| formula | space group | case | method | remark | result |
|---|---|---|---|---|---|
| NbTiMoS6 | P3m1 | - | LDA | - | density of states within about 0.2 eV of the Fermi level 0.487 states/eV per atom |
| ilmenite-type LN | R-3 | uniaxial ε_[1-100] = +2.25%, ε$_⊥$ = 0 | r²SCAN | doubtful | electron effective mass 2.62 electron masses |
| Sc3BP4 | R3m | - | GGA-PBEsol | - | calculated band gap 0.79 eV |
| NbSe$_6$Te$_2$Ti$_3$ | P3m1 | - | optPBE-vdW | - | formation energy -0.88 eV per atom |
| PuF3 | P63/m | - | SevenNet-0 (machine-learned potential) | - | shear modulus (Hill average) 19.25 GPa; Young's modulus (Hill average) 51.23 GPa; elastic constant C11 59.63 GPa; elastic constant C12 39.41 GPa; elastic constant C13 38.20 GPa; elastic constant C33 124.9 GPa |
| Si$_4$TiWZr$_2$ | Pm | +2.25% biaxial strain parallel to (001) | GGA-PBEsol | - | volume 16.1 Å³ per atom |
| Be$_2$S$_5$Zn$_3$ | R3m | - | MN12-SX | - | electron effective mass 0.42 electron masses |
| CuNi5Al2 | I4/mmm | - | EAM (force field) | - | elastic constant C44 58.02 GPa; Poisson's ratio (Hill average) 0.324; longitudinal speed of sound in a polycrystal 4.623 km/s; transverse speed of sound in a polycrystal 2.358 km/s; elastic Debye temperature 341.4 K |
| MnP-type ruthenium monophosphide | - | pressurized to 4 GPa | LDA | - | density of states within about 0.2 eV of the Fermi level 0.551 states/eV per atom |
| FeS$_3$U | Cmcm | uniaxial strain ∥ [001]: +2.4% | GGA-PBEsol | - | volume 15.9 Å³ per atom |
| Mn$_2$PbSiY | I4mm | - | GGA-PBEsol | not the ground state | density 8.021 g/cm³; mean distance to the nearest neighbour 2.530 Å; lattice constant a 3.929 Å; lattice constant c 11.64 Å; mean distance from the Pb site to its 5 nearest neighbours 2.681 Å |
| Mo | Im-3m | -0.75% biaxial strain in the (111) plane | r²SCAN | - | density of states within about 0.2 eV of the Fermi level 0.567 states/eV per atom; mean Fermi velocity 8.431 10⁵ m/s; energy relative to the unstrained cell 2.635 meV/atom; mean in-plane stress, positive in tension -3.357 GPa |
| Ag$_2$As$_4$Sr$_3$Zn$_2$ | P-3m1 | constrained to the Sr$_3$Ag$_2$Zn$_2$P$_4$ lattice | M06-SX | - | calculated band gap 0.00 eV |
| Al$_2$BCoV$_3$ | Fd-3m | - | GGA-PBE | - | magnetic moment 0.00 μB per atom |
| NiOSe | P2$_1$3 | - | r²SCAN | - | density 6.638 g/cm³; mean distance to the nearest neighbour 1.962 Å; lattice constant a 5.357 Å; mean distance from the O site to its 4 nearest neighbours 2.123 Å |
| BaBiCdF | P4/nmm | - | r²SCAN | - | shear modulus (Hill average) 19.19 GPa; Young's modulus (Hill average) 49.63 GPa; elastic constant C11 87.91 GPa; elastic constant C12 18.62 GPa; elastic constant C13 29.02 GPa |